DFT results

* the reaction RhCl(PF3)2* + B* → Rh(PF3)2* + BCl* on Rh(111): rev-vdW-DF2 TS Rh···Cl distance (bond cleavage) 2.53 Å, TS Cl···B distance (bond formation) 2.50 Å, ν_imag of the transition state (magnitude, slab frozen) 41 cm⁻¹, net Bader charge of the adsorbate at the transition state 0.11 e, ΔZPE‡ (forward) 0.00 eV